{"compound": "amorphous-phase In2O3", "system": "O atom (bonded to 4 In; 2.67 Å from the defect) at an O vacancy holding two H (charge +2; as one H on metal and a hydroxyl; the missing O was bonded to 4 In; nearest metals In at 1.9 Å, In at 2.2 Å, In at 2.3 Å, In at 2.5 Å and In at 3.7 Å)", "method": "DFT (r2SCAN)", "remark": "such values missed their lab check; a learned potential made the glass", "C_Q(¹⁷O) [MHz]": 3.15, "quadrupole asymmetry parameter η": 0.42}
{"compound": "a-In–Ga–Zn–O with cation ratio In:Ga:Zn = 5:1:6", "system": "O atom (bonded to 2 In and 1 Zn; to 2 In and 2 Zn without the defect; 2.73 Å from the defect) at an O vacancy holding one H (charge -1; as H on metal; the missing O was bonded to 2 In and 2 Zn; nearest metals In at 1.6 Å, In at 1.9 Å, In at 2.5 Å, Zn at 2.5 Å and Zn at 2.8 Å)", "method": "HSE06 on r2SCAN geometries", "remark": "such values missed their lab check; a learned potential made the glass; it may ionize in a larger cell; metals trap two of the electrons, and in HSE06 such forms are almost never as stable as charge +1; includes a lasting rearrangement of the glass", "C_Q(¹⁷O) [MHz]": 2.70}
{"compound": "amorphous In-Zn oxide (In:Zn = 1:2)", "system": "O atom (bonded to 2 In and 1 Zn; 3.63 Å from the defect) at an O vacancy (charge 0; the missing O was bonded to 2 In and 2 Zn; nearest metals Zn at 1.7 Å, In at 1.8 Å, In at 2.1 Å, Zn at 2.9 Å and Zn at 3.5 Å)", "method": "HSE06 on r2SCAN geometries", "remark": "such values missed their lab check; a learned potential made the glass; it may ionize in a larger cell", "C_Q(¹⁷O) [MHz]": 3.66}
{"compound": "a-In–Ga–Zn–O with cation ratio In:Ga:Zn = 3:1:2", "system": "O atom (bonded to 3 In and 1 Zn; 2.86 Å from the defect) at an O vacancy (charge 0; the missing O was bonded to 2 In and 2 Zn; nearest metals Zn at 1.7 Å, In at 2.0 Å, Zn at 2.3 Å, In at 2.5 Å and In at 3.2 Å)", "method": "LAK on r2SCAN geometries", "remark": "such values missed their lab check; a learned potential made the glass; it may ionize in a larger cell", "C_Q(¹⁷O) [MHz]": -1.56}
{"compound": "a-In–Ga–Zn–O with cation ratio In:Ga:Zn = 2:1:2", "system": "O atom (bonded to 2 In, 1 Ga and 1 Zn; 2.91 Å from the defect) at an O vacancy (charge 0; the missing O was bonded to 2 In and 2 Zn; nearest metals Zn at 1.6 Å, Zn at 1.7 Å, In at 1.9 Å, In at 2.6 Å and Ga at 3.4 Å)", "method": "LAK on r2SCAN geometries", "remark": "such values missed their lab check; a learned potential made the glass; the sign means little, as η is near 1", "C_Q(¹⁷O) [MHz]": -2.56}
{"compound": "amorphous In-Zn oxide (In:Zn = 1:1)", "system": "O atom (bonded to 3 In and 1 Zn; 2.60 Å from the defect) at an O vacancy holding one H (charge +1; as H on metal; the missing O was bonded to 4 In; nearest metals In at 2.1 Å, In at 2.2 Å, In at 2.2 Å, In at 2.4 Å and Zn at 3.5 Å)", "method": "LAK on r2SCAN geometries", "remark": "such values missed their lab check; a learned potential made the glass", "C_Q(¹⁷O) [MHz]": 1.55}
{"compound": "amorphous In-Ga-Zn oxide (In:Ga:Zn = 1:1:2)", "system": "O atom (bonded to 2 In, 1 Ga and 1 Zn at 1.91 to 2.32 Å), defect-free, quenched sample 1", "method": "LAK on r2SCAN geometries", "remark": "such values missed their lab check; a learned potential made the glass", "C_Q(¹⁷O) [MHz]": -1.87}
{"compound": "amorphous InGaZnO4 with a low mass density of 5.24 g cm⁻³", "system": "O atom (bonded to 1 In, 1 Ga and 1 Zn; 2.51 Å from the defect) at interstitial H (charge -1; as a hydroxyl; nearest metals Ga at 2.6 Å, In at 2.7 Å, In at 2.7 Å, In at 2.9 Å and Zn at 3.0 Å)", "method": "DFT (r2SCAN)", "remark": "such values missed their lab check; a learned potential made the glass; metals trap two of the electrons, and in HSE06 such forms are almost never as stable as charge +1; includes a lasting rearrangement of the glass", "C_Q(¹⁷O) [MHz]": 4.29, "quadrupole asymmetry parameter η": 0.18}
{"compound": "indium gallium oxide (amorphous, 1 In per 5 Ga)", "system": "O atom (bonded to 3 In and 1 Ga at 1.84 to 2.55 Å), defect-free, quenched sample 2", "method": "DFT (r2SCAN)", "remark": "such values missed their lab check; a learned potential made the glass", "C_Q(¹⁷O) [MHz]": 2.50, "quadrupole asymmetry parameter η": 0.62}
{"compound": "a-In–Ga–Zn–O with cation ratio In:Ga:Zn = 2:1:1", "system": "O atom (bonded to 1 In, 1 Ga and 1 Zn; 3.55 Å from the defect) at an O vacancy (charge +2; the missing O was bonded to 2 In and 2 Zn; nearest metals Zn at 2.2 Å, Zn at 2.4 Å, In at 2.5 Å, In at 2.7 Å and Ga at 2.9 Å)", "method": "HSE06 on r2SCAN geometries", "remark": "such values missed their lab check; a learned potential made the glass; includes a lasting rearrangement of the glass", "C_Q(¹⁷O) [MHz]": 5.85}
{"compound": "a-In–Ga–Zn–O with cation ratio In:Ga:Zn = 3:2:1", "system": "O atom (bonded to 1 In, 1 Ga and 1 Zn at 1.80 to 2.11 Å) (the higher in coupling of 2 such), defect-free, quenched sample 2", "method": "DFT (r2SCAN)", "remark": "such values missed their lab check; a learned potential made the glass", "C_Q(¹⁷O) [MHz]": 4.70, "quadrupole asymmetry parameter η": 0.55}
{"compound": "a-In–Ga–Zn–O with cation ratio In:Ga:Zn = 1:3:2", "system": "O atom (bonded to 2 Ga and 1 Zn; 2.80 Å from the defect) at an O vacancy (charge +2; the missing O was bonded to 3 Ga; nearest metals Ga at 2.3 Å, Ga at 2.6 Å, Ga at 2.8 Å, Ga at 2.8 Å and Zn at 2.9 Å)", "method": "LAK on r2SCAN geometries", "remark": "such values missed their lab check; a learned potential made the glass", "C_Q(¹⁷O) [MHz]": 5.06}